Calculated properties

crystal & symmetry & case & method & remark & result \\
\hline
isolated system of one neutral indium atom and one neutral bismuth atom & - & lowest-energy electronic solution found, vs. two non-interacting atoms & scalar-relativistic ωB97M-V & not checked against measurements & E_int at R = 0.4 Å 8845.3 eV; E_int at R = 0.45 Å 6210.8 eV; E_int at R = 0.5 Å 4516.8 eV; E_int at R = 0.6 Å 2554.6 eV; E_int at R = 0.7 Å 1488.3 eV; E_int at R = 0.8 Å 897.3 eV \\
Si4O5N2/Si(001) interface & - & Si dangling bond (backed by three Si, a centre of the Pb family) near the interface, 0.9 Å into the Si from interface 1, total charge 0, reaction: Si• + H2 → Si-H + H & r2SCAN + harmonic transition-state theory & one path at one site in one model; the released atom ends up bonded, not free; the reactants have a lower arrangement; only H's modes are counted; no tunnelling; the same calculation in HSE06 missed its lab check & hydrogen/deuterium rate ratio of the forward reaction at 125 °C 3.9; hydrogen/deuterium rate ratio of the forward reaction at 400 °C 2.5 \\
(CH3)3CNH2* dissociation to CH3C(CH2)(CH3)NH2* + H* at the (110) surface of tungsten & - & - & harmonic transition-state theory on r2SCAN+rVV10//rev-vdW-DF2 & the same calculation in rev-vdW-DF2 missed its lab check on barriers & log10 of the forward rate constant in s⁻¹ at 200 °C 7.4; log10 of the forward rate constant in s⁻¹ at 300 °C 8.2; log10 of the forward rate constant in s⁻¹ at 400 °C 8.8; lg(k_rev/s⁻¹) at 300 °C, site-normalised, unit coverages 0.9; log₁₀ of the surface reaction probability per collision from the gas phase at 300 °C 0.0 \\
InAs & F-43m & antiphase boundary on (110), after sliding sideways from the ideal structure, with 10×10²⁰ free holes per cm³ & HSE06 on r2SCAN geometries & not checked against measurements; the cell has little or no gap & fault energy per unit area 321 mJ/m² \\
Cu2O(100) surface bearing 5.6 bridging OH groups per nm², representing the native oxide of copper & - & reaction [C4H9O3P]H* + Hf(NMe2)4 → [C4H9O3P]Hf(NMe2)3* + HNMe2 (Hf(NMe2)4 = tetrakis(dimethylamido)hafnium) at a full inhibitor layer of butylphosphonic acid (bound by BuPO3H2 + OH* → PC4H10O3* + H2O; 5.6 per nm²), less one molecule per cell,, at a gas pressure of 10 Pa, in a 1.43 nm² simulation cell & transition-state theory on r2SCAN+rVV10 & not checked against measurements; a higher saddle may lie on the way; a surface atom is drawn up, over an unknown barrier; from a constrained structure, not a true saddle; includes a rearrangement of the surface; the reference layer relaxed to a lower form; the top may be a constrained point on the way into the layer; with estimated vibrations & Arrhenius Ea of the reaction from the adsorbed state at 250 °C 2.46 eV; log₁₀ of the Arrhenius prefactor for the surface reaction starting from the adsorbed state, in s⁻¹, at 250 °C 9.9; decadic logarithm of the rate coefficient in s⁻¹ for reaction out of the adsorbed state at 250 °C -13.8; log10 of the reactive sticking coefficient at 250 °C -27.0 \\
polar orthorhombic (Pca21) ZrO2 with Zn on 3.12% of the cation sites and compensating vacancies on 1.56% of the O sites & - & (111) film at +2% biaxial strain, one quasi-random Zr31ZnO63 cell, single domain, axis 1 the long one and 3 along the polarization as counted from fluorite & LDA & not checked against measurements & stress-form piezoelectric constant (e33) -1.23 C m⁻²; stress-form piezoelectric constant (e31) -1.22 C m⁻²; stress-form piezoelectric constant (e32) -1.85 C m⁻²; stress-form piezoelectric constant (e15) -0.11 C m⁻²; stress-form piezoelectric constant (e24) 0.95 C m⁻² \\
amorphous In-Ga-Zn-O (In:Ga:Zn = 1:2:1) & - & O atom (bonded to 1 Ga and 3 Zn; 2.70 Å from the defect) at interstitial H (charge -1; as a hydroxyl; nearest metals Zn at 2.3 Å, Zn at 2.4 Å, Ga at 2.5 Å, In at 2.7 Å and In at 3.0 Å) & LAK on r2SCAN geometries & such values missed their lab check; a learned potential made the glass; metals trap two of the electrons, and in HSE06 such forms are almost never as stable as charge +1 & ¹⁷O NMR quadrupolar coupling parameter C_Q 1.79 MHz \\
amorphous Ga2O3 & - & Ga atom (bonded to 5 O at 1.88 to 2.06 Å), sample 4, generated by quenching, no defect introduced & r²SCAN & such values missed their lab check; a learned potential made the glass & gallium-71 quadrupolar coupling C_Q 17.1 MHz; asymmetry parameter of the nuclear quadrupole interaction 0.79 \\
bare (0001)-oriented ruthenium surface & - & ordered monolayer of the thiol C11H24S (R-SH → RS* + ½ H2, R = undecyl), Γ = 3.97 molecules nm⁻², 1/cell & optB88-vdW on rev-vdW-DF2 geometries & not checked against measurements; noisy by about 0.05 eV & substrate work function before coating 5.32 eV \\
isolated system of one neutral krypton atom and one neutral gold atom & - & head-on impact, CM-frame energies, lowest electronic state obtained & scalar-relativistic Hartree-Fock & not checked against measurements & minimum interatomic separation R_min in a collision at 1 eV 2.480 Å; minimum interatomic separation R_min in a collision at 3 eV 2.103 Å; minimum interatomic separation R_min in a collision at 10 eV 1.770 Å; minimum interatomic separation R_min in a collision at 30 eV 1.493 Å; minimum interatomic separation R_min in a collision at 100 eV 1.200 Å; minimum interatomic separation R_min in a collision at 300 eV 0.955 Å \\
hydrogen interstitial (H_i) in amorphous Ga-Zn oxide with Ga:Zn = 1:5 & - & Δμ = 0 relative to ½H2, EF = CBM, sample 1 with 150 atoms & HSE & a learned potential made the glass; not checked against measurements & defect formation energy at the lowest-energy site, q = +1 -0.89 eV; formation energy at the energetically preferred site for net charge -1, taking only the hydride form for the -1 state 0.04 eV \\
amorphous In-Ga-Zn-O (In:Ga:Zn = 1:3:2) & - & O atom (bonded to 3 In and 1 Zn at 1.92 to 2.25 Å), sample 5, generated by quenching, no defect introduced & r2SCAN with semicore states & such values missed their lab check; a learned potential made the glass & ¹⁷O NMR quadrupolar coupling parameter C_Q 1.29 MHz \\
gaseous WCpH2 & - & name: (cyclopentadienyl)dihydridotungsten & ωB97M-V without VV10//ωB97X-D3(BJ) & not checked against measurements; a ground state's spin is unsure & α_iso (static, electronic) 14.3 Å³ \\
clean a-InGaZnO4 slab & - & surface O atom (bonded to 2 Zn, and to Si of the adsorbate; 0.1 Å above the adsorbate-free surface's top heavy atom) beside reacted SiH2I2 (split into H2ISi (on O) and I (on Zn)), at a coverage of 0.86/nm² & r2SCAN ΔSCF on r2SCAN+rVV10 geometries & its lab check passed, but had no case like this; one small patch, and a learned potential made the glass; other products may be lower & O 1s core-electron binding energy (CEBE) from the adsorbate-free substrate's vacuum level on a scale anchored to one measured line 537.18 eV; binding energy offset of the oxygen 1s photoemission peak from the substrate's own peak 1.15 eV; O 1s XPS shift due to initial-state effects, measured from the substrate's own peak 0.48 eV; final-state contribution to the O 1s core-level shift relative to the substrate peak 0.67 eV \\
the reaction Al(CH3)Cl2* → Al(CH3)Cl* + Cl* on Al-terminated Al3Ta(110) & - & - & optB88-vdW//rev-vdW-DF2 & this method puts whole depositions too far uphill & ΔE of reaction with adsorbates at infinite separation 0.49 eV \\
free-standing ZrO2 slab (parent phase: polar orthorhombic Pca21, orientation: (101), cation layers: 8) & - & 1×2 slab, polar c axis, 3 added F⁻ at the positive face and as many F on O sites at the negative face per 74 Å² cell & r2SCAN+rVV10 & not checked against measurements; the k-mesh can miss a band edge & bulk-referenced electron affinity (positive polarization face) 3.39 eV; electron affinity of the P− face measured from the bulk EC 2.20 eV \\